In-Ga-O in the amorphous phase (In:Ga at. ratio 2:1), In atom (bonded to 5 O; 2.54 Å from the defect) at interstitial H (charge +1; as a hydroxyl; nearest metals In at 2.5 Å, In at 2.7 Å, Ga at 2.7 Å, In at 2.7 Å and In at 2.9 Å) by LAK on r2SCAN geometries (remark: such values missed their lab check, which had only other elements; a learned potential made the glass) -> ¹¹⁵In quadrupolar coupling constant C_Q 259 MHz
In-Zn-O in the amorphous phase (In:Zn at. ratio 5:1), In atom (bonded to 6 O at 2.10 to 2.44 Å), pristine, quenched model 7 by LAK on r2SCAN geometries (remark: such values missed their lab check, which had only other elements; a learned potential made the glass) -> ¹¹⁵In quadrupolar coupling constant C_Q -232 MHz
amorphous In-Zn oxide (In:Zn = 2:1), In atom (bonded to 6 O; to 5 O without the defect; 2.95 Å from the defect) at an O vacancy (charge +2; the missing O was bonded to 3 In; nearest metals In at 1.9 Å, In at 2.2 Å, In at 2.5 Å, In at 3.0 Å and In at 3.2 Å) by r²SCAN (remark: such values missed their lab check, which had only other elements; a learned potential made the glass) -> ¹¹⁵In quadrupolar coupling constant C_Q 145 MHz, quadrupolar asymmetry parameter η_Q 0.22